Simulation summary

DFT-r2SCAN gives trigonal NaLu2AuO4 in P-3m1, trigonal a ΔE_f of -2.7 eV/atom.